Calculated properties

formula & symmetry & system & functional & remark & principal component of A(¹⁴N) with the smallest absolute value [MHz] & nitrogen-14 hyperfine interaction tensor eigenvalue with the middle absolute value [MHz] & largest-magnitude principal value of the ¹⁴N hyperfine tensor [MHz] & core-polarization contribution to the ¹⁴N isotropic hyperfine coupling constant [MHz] \\
\hline
beta-Si3N4 & P63/m & Ti on Si's site next to a vacancy of N, charge 0, spin 1/2, on the N site with 3 Si at a mean 1.73 Å, about Cs symmetry, nucleus: N with 3 Si at 1.73 to 1.75 Å, 3.51 Å from the atom with the most spin, mean of 2 alike & HSE06 & - & 3.70 & 3.75 & 6.92 & -0.84 \\
wurtzite AlN & P63mc & As_Al, charge +1, spin 1/2, about Cs symmetry, nucleus: N with 3 Al at 1.90 to 1.94 Å and 1 As at 1.94 Å, 3.32 Å from the atom with the most spin, mean of 2 alike & HSE06 & this charge is never the stable one & 49.0 & 49.2 & 72.4 & -6.70 \\
sinoite (Si2N2O) & - & Fe_Si, charge 0, spin 2, about C1 symmetry, nucleus: N with 2 Si at 1.73 Å and 1 Fe at 1.81 Å, 1.81 Å from the atom with the most spin & HSE06 & - & 3.22 & -3.87 & 7.47 & 0.82 \\